Computed values

crystal, symmetry, system, theory, remark, result, measured
NiAs-type chromium monoantimonide(11-20) surface, -, 7.9 Å slab, MACE-MPA-0 (machine-learned potential), -, surface energy σ 0.96 J m-2, -
rutile GeO2, P42/mnm, "(001) surface, 11.6 Å film", PBE+D3(BJ), -, EA 6.15 eV, -
Zr4TiC5, C2/m, "neutral C vacancy (next to 1 Ti and 5 Zr), 30-atom cell", vdW-DF-C09, doubtful, electronic density of states near the Fermi level (within about 0.4 eV) 0.205 states/eV per atom, -
CSi3, P3m1, -, r2SCAN, -, electronic density of states near the Fermi level (within about 0.2 eV) 0.180 states/eV per atom; Fermi velocity averaged over the Fermi surface 4.692 10⁵ m/s, -
CdZnTe2, P3m1, "(11-20) surface, 6.8 Å film", PBE, -, EA 3.59 eV, -
hexagonal BaTaS3(10-10) surface, P6_3/mmc, 11.8 Å slab, PBEsol, -, average nearest-neighbor distance ⟨d_NN⟩ 2.614 Å; geometric slab thickness excluding atomic radii 10.01 Å; shortest interatomic distance 2.448 Å, -
tetragonal argentic oxide, P4_2/mmc, "N replacing O, dopant: N, 25%", r2SCAN, -, lattice parameter a 3.208 Å; unit cell dimension c 5.526 Å; average distance from the dopant site to its 4 nearest neighbors 2.086 Å; volume change per atom -2.049 %, -
hexagonal YSeH(11-20) surface, P-6m2, 7.6 Å slab, PET-MAD-S 1.6 (machine-learned potential), -, surface energy σ 1.03 J m-2, -
CoCu, P-6m2, "(11-20) surface, 8.6 Å film", PBEsol, -, surface energy σ 2.35 J m-2, -
Bi4Sb2Te9, C2/m, "sheet, 1 layer", HSE06@PBE, -, calculated E_g 1.27 eV, -
trigonal AlGa3Te2SeS, P3m1, -, PET-OMAD-S+D3(BJ) (machine-learned potential), -, heat of formation -0.38 eV/atom, -
Na3Sn, -, "(100)-oriented film, thickness ~10 Å, Cd replacing the outermost Na atoms", PBEsol, -, average nearest-neighbor distance ⟨d_NN⟩ 3.129 Å; geometric thickness (center to center of the outermost atoms) 8.184 Å; distance from a substituent to the closest unsubstituted atom of the slab 3.029 Å, -
MgZnCl4, -, 2D slab, HSE06, -, ionisation energy 8.96 eV, -
monoclinic MgZnCd3O5, Cm, -, PBE+D3(BJ), -, effective mass of electrons 0.09 m_0, -
rhombohedral In2AlGaO6, R3, -, r2SCAN, doubtful: it includes the strain energy of another functional's geometry, ΔE_mix vs. R32 InAlO3 and R32 InGaO3 -1.222 meV per atom, -
rhombohedral Li4NCl(11-20) surface, R-3m, 3.6 Å slab, HSE06@PBE, -, ionisation energy 3.65 eV, -
cadmium monoxide, -, "(110)-oriented film, thickness ~9 Å, Ni replacing the outermost Cd atoms", PBEsol, -, average nearest-neighbor distance ⟨d_NN⟩ 1.988 Å; geometric thickness (center to center of the outermost atoms) 6.226 Å; distance from a substituent to the closest unsubstituted atom of the slab 1.833 Å, -
tetragonal YScN2(1 1 0) surface, P4/mmm, 9.4 Å slab, AM05, -, E_vac − E_F 2.79 eV, -
PbCdSSe, R3m, -, HSE06@PBE, -, calculated minimum direct energy gap 1.385 eV, -
rhombohedral InCu3O2, R-3m, "neutral vacant Cu site, 24-atom supercell", PBEsol, -, mean outward NN displacement Δr around the defect 0.040 Å; max. displacement of host atoms 0.290 Å, -
modderite (cobalt monoarsenide), -, "(0 1 0) surface plane, 5.1 Å slab", PBEsol, -, E_vac − E_F 4.86 eV, -
tetragonal WMo3, P4/mmm, "neutral Mo antisite on the W site, 32-atom supercell, W-rich conditions", PBEsol, -, formation energy 0.03 eV, -
orthorhombic NbTi3Si4, Pmmm, "neutral vacant Ti site (site 3 of 3), 32-atom supercell", PBE, -, electronic density of states near the Fermi level (within about 0.4 eV) 0.627 states/eV per atom, -
TiW, Cmmm, "(010) surface, 11.3 Å film", r2SCAN+rVV10, -, electronic density of states near the Fermi level (within about 0.2 eV) 1.319 states/eV per atom, -
monoclinic HgZnS2, P2, -, RPBE+D3, doubtful: it includes the strain energy of another functional's geometry, heat of formation -0.41 eV/atom, -
NaLiNb2O6, R3, -, HSE06@PBE, -, calculated width of the largest electronic gap close to E_F 5.069 eV; calculated E_LUMO − E_HOMO 5.069 eV, -
LiAl5O8, Pmna, "neutral Al vacancy (site 3 of 3), 28-atom cell, from the pure elements", PBE, doubtful: it includes the strain energy of another functional's geometry, formation energy 11.82 eV, -
monoclinic Mo4S3Se2Te3, Pm, -, rev-vdW-DF2, -, volume per atom 22.0 Å3/atom, -
rhombohedral In2GaAlS6, R3, -, LDA, doubtful: it includes the strain energy of another functional's geometry, ΔE_mix vs. R3 Ga3AlS6 and R3 In3AlS6 12.54 meV per atom, -
phenacite-type trigermanium tetranitride, -, -, PBEsol, -, volume per atom 12.4 Å3/atom, -
orthorhombic MgZr2O5, Cmcm, -, SevenNet-0+D3(BJ) (machine-learned potential), -, heat of formation -3.22 eV/atom, -
diamond cubic elemental silicon, Fd-3m, -, PBE, -, lattice parameter a 5.475 Å; density ρ 2.273 g/cm³; average nearest-neighbor distance ⟨d_NN⟩ 2.371 Å; avg. distance from Si to its 4 NNs 2.371 Å, "a = 5.43 Å (face-centred cubic), density = 2328 kg/m³ (diamond, 298 K)"